DFT results

monoclinic NaIn(PO$_{4}$)F [C2/c] by r2SCAN shifted to the HSE06 gap → zero-frequency electronic refractive index 1.60, ε$_{∞}$ 2.55, refractive index n (λ = 589 nm) 1.61, long-wavelength birefringence 0.023, optical birefringence at 589 nm 0.025, Abbe number (ν$_{d}$) 67
monoclinic Mn(VO)$_{2}$(PO$_{4}$)$_{2}$ [P2$_{1}$/c] by r2SCAN+U shifted to the HSE06 gap → zero-frequency electronic refractive index 1.94, ε$_{∞}$ 3.75, refractive index n (λ = 589 nm) 2.01, long-wavelength birefringence 0.281, optical birefringence at 589 nm 0.354, Abbe number (ν$_{d}$) 15
orthorhombic Na$_{2}$P$_{3}$ [Fmmm] by r2SCAN shifted to the HSE06 gap → zero-frequency electronic refractive index 2.91, ε$_{∞}$ 8.44, refractive index n (λ = 589 nm) 3.14, long-wavelength birefringence 1.052, optical birefringence at 589 nm 1.345, direct optical absorption onset E$_{onset}$ at 1 μm⁻¹ 1.34 eV
rhombohedral ScAl(BO$_{3}$)$_{2}$ [R-3] by r2SCAN shifted to the HSE06 gap → zero-frequency electronic refractive index 1.77, ε$_{∞}$ 3.13, refractive index n (λ = 589 nm) 1.79, long-wavelength birefringence 0.054, optical birefringence at 589 nm 0.055, Abbe number (ν$_{d}$) 63
orthorhombic Sn$_{2}$(BF$_{4}$)F$_{3}$ [Pnma] by r2SCAN+rVV10 shifted to the HSE06 gap → zero-frequency electronic refractive index 1.66, ε$_{∞}$ 2.74, refractive index n (λ = 589 nm) 1.69, long-wavelength birefringence 0.016, optical birefringence at 589 nm 0.019, Abbe number (ν$_{d}$) 29
BaAu2GeSeS3 [P1] by r2SCAN+rVV10 shifted to the HSE06 gap → zero-frequency electronic refractive index 2.59, ε$_{∞}$ 6.69, refractive index n (λ = 589 nm) 2.81, long-wavelength birefringence 0.167, optical birefringence at 589 nm 0.199, direct optical absorption onset E$_{onset}$ at 1 μm⁻¹ 2.61 eV
tetragonal Fr$_{2}$SeI$_{4}$ [I4/mmm] by r2SCAN+rVV10 shifted to the HSE06 gap → zero-frequency electronic refractive index 2.12, ε$_{∞}$ 4.48, refractive index n (λ = 589 nm) 2.33, long-wavelength birefringence 0.563, optical birefringence at 589 nm 0.805, direct optical absorption onset E$_{onset}$ at 1 μm⁻¹ 2.94 eV
orthorhombic ordered K$_{0.2}$Na$_{0.8}$I [Immm] by r2SCAN shifted to the HSE06 gap+SOC → zero-frequency electronic refractive index 1.82, ε$_{∞}$ 3.32, refractive index n (λ = 589 nm) 1.87, long-wavelength birefringence 0.001, optical birefringence at 589 nm 0.002, Abbe number (ν$_{d}$) 24